Calculated properties

tetragonal Sr₄Mn₃ReSi₄ [I-42m, No. 121]
functional: PET-OMat-S (machine-learned potential)
ΘD (elastic): 289.5 K

triclinic Cd₄Zn₂SeTe₅ [P1, No. 1], gallium substitutional on cadmium (Ga_Cd) (site 3 of 4), 1/8 substitution
functional: DD-r²SCANH
remark: doubtful: a missing or small moment may come from starting with too little spin, or none
calculated maximum gap around the Fermi energy: 0.654 eV
M_tot per cell: 0.000 μB
maximum local spin moment: 0.000 μB